Computed values

crystal, system, functional, remark, result
"a-InGaZnO4 (low density, 5.53 g/cc)", "O atom (bonded to 1 In and 3 Zn; 2.58 Å from the defect) at an O vacancy holding one H (charge -1; as H on metal; the missing O was bonded to 1 Ga and 2 Zn; nearest metals Ga at 1.6 Å, Zn at 2.4 Å, Zn at 2.8 Å, Zn at 3.3 Å and Ga at 3.3 Å)", r2SCAN meta-GGA, "not checked against measurements; a learned potential made the glass; metals trap two of the electrons, and in HSE06 such forms are almost never as stable as charge +1; without the cell's charged background, about 0.2 eV higher per unit of positive charge; with the core hole its sign may differ", "initial-state chemical shift of the O 1s binding energy from its mean in the defect-free film -0.20 eV; O 1s binding energy shift in the initial-state approximation, relative to the same atom without the defect 0.20 eV"
α-quartz SiO2(0001) surface with a geminal silanol density of 9.7 nm⁻², "ordered monolayer of the silanetriol C6H8O3Si (O-H* + R-Si(OH)3 → O-Si(OH)2R* + H2O, R = phenyl), 4.87 molecules per nm², 2 per cell", rev-vdW-DF2, not checked against measurements; the silanes aren't cross-linked; includes a rearrangement of the surface, "average reaction energy per adsorbate (uncoated surface and gas as reference, negative = favourable) -0.75 eV; reaction energy per unit area relative to the uncoated surface and gas-phase molecules (negative = favorable) -3.6 eV/nm²"